Relaxed structures from a DFT study of interstitial Hf at the Frank partial of interstitial type in Si (Fd-3m)

They can include metastable forms and reference structures, such as a clean host or a free molecule. Learned potentials proposed many of the starting structures, and made any amorphous part.

The defect in the dipole's cell (HfSi624), relaxed in r2SCAN:
625
Lattice="20.0514 -20.3168 -0.0005 20.2121 20.3168 -0.0013 0 0 15.3992" pbc="T T T"
Si 25.353 -12.412 0.021
Si 18.64 -9.77 0.018
Si 14.131 -9.135 0.002
Si 20.886 -9.034 0.038
Si 14.144 -6.75 0.041
Si 18.805 9.023 0.037
Si 25.573 9.259 0.018
Si 21.051 9.779 0.015
Si 14.34 12.388 0.023
Si 25.369 -10.074 0.06
Si 27.657 -9.558 0.106
Si 27.659 -7.184 0.125
Si 20.907 -6.688 0.079
Si 29.935 -6.644 0.149
Si 23.181 -6.024 0.099
Si 16.378 -5.889 0.067
Si 23.217 -3.659 0.138
Si 16.391 -3.512 0.117
Si 11.806 -2.801 0.12
Si 18.67 -2.738 0.128
Si 21.057 2.758 0.122
Si 23.338 3.547 0.124
Si 16.464 3.602 0.138
Si 23.338 5.935 0.063
Si 16.506 5.978 0.098
Si 9.782 6.548 0.132
Si 18.784 6.671 0.077
Si 25.544 6.883 0.075
Si 12.049 7.124 0.119
Si 12.047 9.501 0.104
Si 14.328 10.045 0.059
Si 29.955 -4.275 0.208
Si 25.497 -3.008 0.154
Si 18.721 -0.367 0.191
Si 20.997 0.387 0.202
Si 14.176 2.891 0.166
Si 9.76 4.154 0.176
Si 25.473 -0.63 0.304
Si 14.183 0.473 0.279
Si 11.919 -0.291 0.427
Si 27.78 -0.102 0.491
Si 8.291 -1.327 1.471
Si 31.321 1.352 1.466
Si 6.003 -1.127 1.595
Si 33.619 1.151 1.601
Si 35.826 -1.944 1.745
Si 33.716 -1.114 1.666
Si 5.943 1.133 1.651
Si 3.83 1.956 1.738
Si 37.786 1.98 1.733
Si 22.072 18.361 1.731
Si 19.723 -19.144 1.751
Si 17.548 -15.995 1.836
Si 6.382 -4.743 1.843
Si 8.504 -3.618 1.841
Si 31.147 3.672 1.798
Si 33.281 4.791 1.826
Si 22.122 16.022 1.835
Si 19.923 19.163 1.751
Si 24.112 -16.064 1.87
Si 19.744 -15.207 1.855
Si 26.441 -13.264 1.945
Si 13.076 -13.194 1.863
Si 19.746 -12.878 1.897
Si 15.261 -12.226 1.887
Si 21.982 -12.156 1.919
Si 15.272 -9.867 1.924
Si 10.816 -9.545 1.89
Si 17.501 -9.019 1.946
Si 10.86 -7.171 1.888
Si 33.33 -4.747 1.902
Si 35.62 -4.247 1.872
Si 6.358 4.732 1.899
Si 28.848 7.26 1.882
Si 22.2 9.046 1.945
Si 28.891 9.632 1.892
Si 24.414 9.939 1.938
Si 17.707 12.154 1.919
Si 24.424 12.287 1.894
Si 19.939 12.889 1.897
Si 13.256 13.243 1.95
Si 26.612 13.252 1.868
Si 19.931 15.221 1.854
Si 28.745 -10.466 2.034
Si 22.005 -9.823 1.961
Si 24.282 -9.207 1.986
Si 24.303 -6.847 2.022
Si 17.52 -6.657 1.988
Si 12.984 -6.017 1.971
Si 19.782 -5.889 2.007
Si 12.973 -3.584 2.035
Si 19.818 -3.523 2.049
Si 15.236 -2.732 2.049
Si 24.519 2.75 2.025
Si 19.902 3.534 2.046
Si 26.764 3.668 1.979
Si 19.927 5.899 2.006
Si 26.726 6.1 1.97
Si 13.118 6.194 2.047
Si 22.186 6.681 1.987
Si 15.397 6.82 2.021
Si 8.696 7.476 2.043
Si 15.417 9.183 1.986
Si 17.69 9.818 1.96
Si 10.966 10.402 2.04
Si 31.015 -7.547 2.058
Si 26.587 -6.244 2.05
Si 26.619 -3.843 2.086
Si 22.107 -2.802 2.065
Si 22.142 -0.418 2.123
Si 17.582 0.423 2.124
Si 17.612 2.799 2.064
Si 10.798 3.15 2.135
Si 13.079 3.791 2.082
Si 28.907 -3.246 2.157
Si 15.314 -0.339 2.176
Si 24.41 0.345 2.171
Si 10.879 0.717 2.428
Si 28.839 -0.843 2.509
Si 8.822 -0.06 3.334
Si 30.857 0.08 3.352
Si 5.022 -1.91 3.542
Si 34.615 1.941 3.545
Si 32.526 -1.591 3.591
Si 2.865 -1.149 3.647
Si 36.774 1.174 3.645
Si 7.144 1.599 3.571
Si 20.738 -18.342 3.681
Si 36.825 -1.14 3.668
Si 2.826 1.161 3.663
Si 34.487 4.235 3.744
Si 18.912 18.359 3.681
Si 20.82 -16.002 3.775
Si 23.039 -15.269 3.797
Si 16.448 -15.228 3.763
Si 23.074 -12.957 3.841
Si 16.424 -12.905 3.807
Si 18.638 -12.102 3.826
Si 11.957 -10.216 3.814
Si 7.573 -7.674 3.797
Si 9.711 -6.52 3.802
Si 5.175 -4.197 3.757
Si 9.728 -4.133 3.788
Si 32.244 -3.883 3.821
Si 7.445 3.879 3.82
Si 29.966 4.184 3.773
Si 29.989 6.579 3.794
Si 32.123 7.736 3.792
Si 27.742 10.281 3.817
Si 21.051 12.12 3.826
Si 16.617 12.956 3.842
Si 23.255 12.95 3.812
Si 16.64 15.271 3.798
Si 23.217 15.267 3.769
Si 18.853 16.016 3.774
Si 25.355 -12.407 3.871
Si 25.373 -10.067 3.909
Si 18.647 -9.762 3.867
Si 14.118 -9.156 3.852
Si 20.896 -9.018 3.888
Si 14.137 -6.764 3.891
Si 20.923 -6.668 3.928
Si 23.203 -5.986 3.948
Si 16.372 -5.897 3.917
Si 27.904 2.838 3.932
Si 23.346 3.529 3.949
Si 23.346 5.918 3.908
Si 16.506 5.976 3.949
Si 18.783 6.67 3.928
Si 25.569 6.825 3.889
Si 18.804 9.022 3.888
Si 25.58 9.216 3.853
Si 21.05 9.778 3.868
Si 14.329 10.044 3.91
Si 14.342 12.388 3.874
Si 27.659 -9.547 3.954
Si 27.658 -7.169 3.972
Si 29.927 -6.607 3.992
Si 29.942 -4.219 4.046
Si 23.247 -3.609 3.988
Si 16.388 -3.518 3.967
Si 25.533 -2.905 4.013
Si 11.804 -2.804 3.97
Si 18.667 -2.741 3.977
Si 18.722 -0.368 4.039
Si 20.999 0.376 4.038
Si 21.062 2.75 3.969
Si 14.177 2.889 4.016
Si 16.466 3.6 3.988
Si 9.76 4.153 4.026
Si 9.783 6.546 3.982
Si 12.05 7.119 3.971
Si 12.05 9.494 3.957
Si 25.529 -0.478 4.128
Si 14.182 0.471 4.129
Si 11.919 -0.294 4.276
Si 27.785 0.295 4.281
Si 8.291 -1.327 5.32
Si 31.37 1.358 5.343
Si 6.003 -1.125 5.444
Si 33.72 -1.113 5.521
Si 5.941 1.134 5.502
Si 33.657 1.151 5.461
Si 19.719 -19.141 5.601
Si 35.83 -1.946 5.595
Si 3.828 1.957 5.589
Si 37.781 1.982 5.583
Si 22.07 18.366 5.582
Si 19.92 19.166 5.602
Si 24.113 -16.063 5.719
Si 17.541 -15.993 5.685
Si 19.74 -15.206 5.703
Si 13.076 -13.198 5.715
Si 19.748 -12.875 5.746
Si 15.26 -12.227 5.736
Si 10.811 -9.558 5.738
Si 10.858 -7.18 5.735
Si 6.381 -4.744 5.69
Si 33.33 -4.74 5.747
Si 35.622 -4.248 5.72
Si 8.503 -3.619 5.689
Si 31.179 3.662 5.683
Si 6.359 4.732 5.748
Si 33.297 4.791 5.686
Si 28.842 7.231 5.731
Si 28.889 9.612 5.736
Si 24.427 12.275 5.734
Si 19.937 12.89 5.746
Si 26.611 13.25 5.713
Si 19.93 15.222 5.704
Si 22.118 16.029 5.684
Si 26.442 -13.262 5.794
Si 21.984 -12.152 5.768
Si 15.272 -9.869 5.774
Si 22.009 -9.818 5.809
Si 24.286 -9.197 5.834
Si 17.501 -9.019 5.795
Si 17.521 -6.657 5.837
Si 12.981 -6.023 5.819
Si 26.723 6.066 5.81
Si 22.192 6.669 5.832
Si 22.202 9.036 5.792
Si 15.418 9.182 5.836
Si 17.69 9.818 5.81
Si 24.42 9.921 5.77
Si 17.707 12.154 5.769
Si 13.256 13.248 5.796
Si 28.745 -10.463 5.881
Si 31.012 -7.534 5.893
Si 24.31 -6.834 5.869
Si 26.591 -6.222 5.895
Si 19.784 -5.887 5.856
Si 26.627 -3.813 5.93
Si 12.972 -3.588 5.884
Si 19.819 -3.523 5.897
Si 22.107 -2.795 5.915
Si 15.234 -2.735 5.899
Si 24.485 2.748 5.892
Si 17.614 2.796 5.914
Si 19.906 3.528 5.894
Si 26.739 3.616 5.867
Si 13.08 3.788 5.932
Si 19.93 5.893 5.853
Si 13.119 6.19 5.898
Si 15.397 6.819 5.871
Si 8.697 7.478 5.891
Si 10.964 10.41 5.882
Si 28.904 -3.172 5.988
Si 22.135 -0.417 5.971
Si 15.314 -0.341 6.026
Si 24.399 0.348 6.022
Si 17.582 0.42 5.972
Si 10.798 3.149 5.985
Si 28.812 -0.721 6.287
Si 10.88 0.716 6.277
Si 8.822 -0.06 7.182
Si 30.849 0.086 7.21
Si 5.022 -1.91 7.391
Si 32.519 -1.586 7.441
Si 7.144 1.599 7.42
Si 34.625 1.944 7.413
Si 20.734 -18.342 7.532
Si 2.866 -1.149 7.498
Si 36.823 -1.141 7.521
Si 2.824 1.161 7.514
Si 36.781 1.174 7.503
Si 18.911 18.359 7.533
Si 20.82 -16.001 7.622
Si 23.04 -15.268 7.645
Si 16.45 -15.226 7.618
Si 7.574 -7.676 7.64
Si 9.711 -6.52 7.649
Si 5.174 -4.196 7.604
Si 9.728 -4.133 7.636
Si 29.962 4.184 7.635
Si 34.49 4.237 7.608
Si 32.122 7.735 7.643
Si 23.254 12.95 7.649
Si 16.64 15.271 7.648
Si 23.216 15.267 7.611
Si 18.853 16.016 7.625
Si 23.074 -12.957 7.689
Si 16.425 -12.904 7.657
Si 25.356 -12.407 7.718
Si 18.639 -12.102 7.674
Si 11.956 -10.217 7.664
Si 18.647 -9.761 7.716
Si 14.117 -9.157 7.701
Si 20.897 -9.018 7.737
Si 14.137 -6.765 7.74
Si 32.25 -3.88 7.669
Si 7.445 3.879 7.67
Si 29.986 6.579 7.65
Si 25.567 6.822 7.726
Si 18.804 9.021 7.736
Si 25.581 9.214 7.69
Si 21.05 9.777 7.712
Si 27.743 10.279 7.657
Si 21.051 12.119 7.673
Si 14.341 12.39 7.721
Si 16.616 12.957 7.692
Si 25.373 -10.066 7.755
Si 27.659 -9.545 7.8
Si 27.657 -7.166 7.813
Si 20.923 -6.668 7.776
Si 29.925 -6.6 7.823
Si 23.203 -5.986 7.797
Si 16.372 -5.898 7.765
Si 23.247 -3.61 7.836
Si 16.387 -3.518 7.816
Si 11.804 -2.805 7.819
Si 18.666 -2.741 7.825
Si 21.058 2.749 7.827
Si 27.889 2.853 7.831
Si 23.34 3.527 7.819
Si 16.467 3.6 7.837
Si 23.344 5.916 7.763
Si 16.506 5.975 7.798
Si 9.783 6.546 7.831
Si 18.784 6.669 7.774
Si 12.049 7.121 7.818
Si 12.049 9.497 7.801
Si 14.328 10.046 7.758
Si 29.946 -4.21 7.857
Si 25.534 -2.906 7.864
Si 18.721 -0.369 7.89
Si 20.997 0.374 7.89
Si 14.178 2.888 7.866
Si 9.76 4.154 7.875
Si 25.519 -0.481 7.977
Si 14.183 0.47 7.979
Si 11.919 -0.294 8.126
Si 27.764 0.311 8.126
Si 8.291 -1.326 9.168
Si 31.351 1.37 9.21
Si 6.004 -1.127 9.293
Si 33.64 1.153 9.317
Si 35.821 -1.943 9.446
Si 33.708 -1.111 9.375
Si 5.942 1.133 9.351
Si 3.829 1.957 9.438
Si 37.782 1.98 9.442
Si 22.072 18.361 9.432
Si 19.72 -19.144 9.455
Si 17.551 -15.994 9.534
Si 6.382 -4.742 9.536
Si 8.504 -3.618 9.537
Si 33.288 4.796 9.544
Si 22.122 16.022 9.534
Si 19.923 19.163 9.453
Si 24.111 -16.063 9.568
Si 19.746 -15.207 9.552
Si 26.441 -13.263 9.642
Si 13.078 -13.191 9.566
Si 19.748 -12.877 9.595
Si 15.262 -12.224 9.585
Si 21.984 -12.155 9.617
Si 15.273 -9.866 9.623
Si 10.813 -9.548 9.587
Si 17.501 -9.019 9.643
Si 10.859 -7.173 9.583
Si 33.331 -4.743 9.597
Si 35.621 -4.247 9.569
Si 31.157 3.681 9.559
Si 6.358 4.732 9.597
Si 28.842 7.253 9.582
Si 22.2 9.044 9.64
Si 28.889 9.627 9.581
Si 24.413 9.939 9.599
Si 17.708 12.154 9.619
Si 24.424 12.288 9.572
Si 19.939 12.889 9.595
Si 13.255 13.246 9.644
Si 26.612 13.253 9.556
Si 19.931 15.221 9.553
Si 28.745 -10.464 9.727
Si 22.006 -9.821 9.658
Si 24.284 -9.204 9.682
Si 31.011 -7.537 9.728
Si 24.305 -6.843 9.717
Si 17.52 -6.657 9.685
Si 26.59 -6.239 9.742
Si 12.983 -6.019 9.668
Si 19.782 -5.89 9.704
Si 12.973 -3.585 9.733
Si 19.816 -3.525 9.745
Si 15.236 -2.733 9.748
Si 24.51 2.74 9.749
Si 19.902 3.533 9.745
Si 19.928 5.898 9.702
Si 26.717 6.096 9.654
Si 13.118 6.194 9.746
Si 22.187 6.678 9.68
Si 15.397 6.82 9.719
Si 8.696 7.477 9.739
Si 15.418 9.182 9.684
Si 17.691 9.818 9.659
Si 10.963 10.409 9.725
Si 26.629 -3.835 9.771
Si 28.923 -3.232 9.811
Si 22.104 -2.804 9.764
Si 22.139 -0.422 9.821
Si 17.582 0.422 9.822
Si 17.612 2.798 9.766
Si 10.798 3.15 9.834
Si 26.744 3.67 9.76
Si 13.079 3.791 9.781
Si 15.314 -0.34 9.876
Si 24.406 0.33 9.883
Si 28.87 -0.805 10.044
Si 10.879 0.717 10.126
Si 8.822 -0.061 11.032
Si 30.835 0.081 11.073
Si 5.025 -1.914 11.241
Si 32.506 -1.592 11.294
Si 2.868 -1.151 11.347
Si 7.145 1.599 11.27
Si 34.607 1.939 11.273
Si 20.74 -18.344 11.382
Si 36.823 -1.142 11.369
Si 2.828 1.159 11.363
Si 36.767 1.171 11.357
Si 18.911 18.358 11.382
Si 20.82 -16.003 11.474
Si 23.039 -15.27 11.496
Si 16.459 -15.228 11.463
Si 23.072 -12.96 11.539
Si 16.425 -12.907 11.505
Si 18.636 -12.108 11.523
Si 11.969 -10.186 11.515
Si 7.575 -7.66 11.487
Si 9.713 -6.511 11.497
Si 5.178 -4.201 11.454
Si 9.73 -4.127 11.485
Si 32.251 -3.889 11.52
Si 7.445 3.88 11.519
Si 34.502 4.236 11.45
Si 29.959 4.299 11.508
Si 30.019 6.658 11.501
Si 25.539 6.891 11.539
Si 32.144 7.779 11.493
Si 25.57 9.265 11.524
Si 27.744 10.301 11.501
Si 21.052 12.121 11.523
Si 23.26 12.941 11.503
Si 16.616 12.957 11.541
Si 16.639 15.272 11.498
Si 23.22 15.26 11.464
Si 18.853 16.015 11.474
Si 25.353 -12.411 11.568
Si 25.369 -10.072 11.605
Si 18.64 -9.769 11.565
Si 27.657 -9.556 11.649
Si 14.127 -9.14 11.551
Si 20.887 -9.033 11.587
Si 14.142 -6.753 11.591
Si 20.907 -6.688 11.626
Si 23.181 -6.025 11.647
Si 16.377 -5.891 11.615
Si 23.343 3.538 11.646
Si 23.341 5.93 11.61
Si 16.506 5.977 11.648
Si 18.784 6.671 11.625
Si 18.806 9.022 11.587
Si 12.047 9.501 11.65
Si 21.052 9.779 11.563
Si 14.328 10.045 11.607
Si 14.341 12.388 11.569
Si 27.656 -7.181 11.662
Si 29.929 -6.629 11.666
Si 29.953 -4.253 11.7
Si 23.216 -3.66 11.682
Si 16.39 -3.514 11.666
Si 25.497 -3.012 11.719
Si 11.805 -2.8 11.668
Si 18.669 -2.739 11.675
Si 18.721 -0.368 11.741
Si 20.997 0.385 11.727
Si 21.059 2.757 11.675
Si 14.176 2.89 11.716
Si 27.913 3.076 11.732
Si 16.464 3.602 11.687
Si 9.76 4.154 11.725
Si 9.782 6.548 11.68
Si 12.049 7.124 11.667
Si 25.45 -0.636 11.822
Si 14.183 0.473 11.829
Si 11.92 -0.291 11.976
Si 27.803 -0.198 11.964
Si 8.292 -1.327 13.019
Si 6.004 -1.128 13.144
Si 31.3 1.362 13.066
Si 33.708 -1.116 13.222
Si 5.944 1.132 13.201
Si 33.602 1.148 13.17
Si 19.723 -19.145 13.302
Si 35.821 -1.944 13.293
Si 3.831 1.956 13.288
Si 37.785 1.978 13.287
Si 22.073 18.359 13.281
Si 19.924 19.162 13.301
Si 24.112 -16.064 13.418
Si 17.546 -15.997 13.385
Si 19.743 -15.21 13.403
Si 13.088 -13.183 13.411
Si 19.743 -12.881 13.446
Si 15.269 -12.219 13.434
Si 10.822 -9.52 13.437
Si 10.864 -7.154 13.434
Si 6.384 -4.746 13.389
Si 33.331 -4.75 13.449
Si 35.62 -4.247 13.42
Si 8.505 -3.619 13.389
Si 31.192 3.691 13.372
Si 6.359 4.732 13.448
Si 33.31 4.804 13.38
Si 28.866 7.331 13.428
Si 28.895 9.681 13.433
Si 24.429 12.278 13.434
Si 19.939 12.889 13.445
Si 26.616 13.248 13.413
Si 19.931 15.221 13.403
Si 22.123 16.02 13.384
Si 26.441 -13.263 13.493
Si 21.979 -12.162 13.468
Si 15.277 -9.861 13.472
Si 21.999 -9.831 13.509
Si 24.276 -9.22 13.534
Si 17.505 -9.015 13.494
Si 17.522 -6.652 13.536
Si 12.988 -6.008 13.519
Si 26.657 4.014 13.508
Si 26.677 6.33 13.504
Si 22.187 6.681 13.532
Si 22.203 9.045 13.492
Si 15.417 9.184 13.534
Si 17.69 9.819 13.509
Si 24.423 9.926 13.469
Si 17.707 12.155 13.469
Si 13.256 13.241 13.494
Si 28.744 -10.465 13.58
Si 31.011 -7.536 13.589
Si 24.292 -6.865 13.57
Si 26.578 -6.278 13.597
Si 19.786 -5.886 13.555
Si 26.614 -3.891 13.629
Si 12.975 -3.578 13.584
Si 19.82 -3.517 13.597
Si 22.116 -2.802 13.614
Si 15.238 -2.729 13.598
Si 17.611 2.8 13.615
Si 24.529 2.858 13.596
Si 19.9 3.534 13.594
Si 13.079 3.792 13.631
Si 19.928 5.899 13.554
Si 13.117 6.196 13.596
Si 15.396 6.821 13.57
Si 8.696 7.477 13.591
Si 10.963 10.41 13.579
Si 28.923 -3.377 13.689
Si 22.113 -0.405 13.673
Si 15.315 -0.337 13.726
Si 24.408 0.273 13.731
Si 17.583 0.424 13.673
Si 10.797 3.151 13.685
Hf 26.971 1.28 13.812
Si 10.879 0.717 13.976
Si 28.85 -1.058 14.067
Si 8.822 -0.061 14.883
Si 30.809 0.025 14.902
Si 5.024 -1.914 15.091
Si 32.517 -1.607 15.142
Si 7.145 1.599 15.12
Si 34.614 1.94 15.102
Si 20.74 -18.344 15.23
Si 2.868 -1.151 15.196
Si 36.823 -1.143 15.216
Si 2.828 1.159 15.212
Si 36.772 1.171 15.2
Si 18.912 18.358 15.23
Si 20.82 -16.004 15.324
Si 23.039 -15.271 15.346
Si 16.454 -15.229 15.316
Si 7.576 -7.662 15.348
Si 5.178 -4.2 15.306
Si 9.73 -4.128 15.338
Si 34.496 4.234 15.3
Si 30.004 4.352 15.283
Si 30.034 6.694 15.34
Si 32.157 7.794 15.337
Si 16.639 15.272 15.348
Si 23.22 15.261 15.315
Si 18.853 16.015 15.324
Si 23.071 -12.96 15.391
Si 16.423 -12.907 15.357
Si 18.635 -12.108 15.375
Si 11.974 -10.175 15.362
Si 9.714 -6.512 15.352
Si 32.248 -3.9 15.372
Si 27.936 3.202 15.369
Si 7.445 3.879 15.37
Si 27.745 10.298 15.37
Si 21.052 12.121 15.374
Si 23.26 12.942 15.357
Si 16.616 12.957 15.391
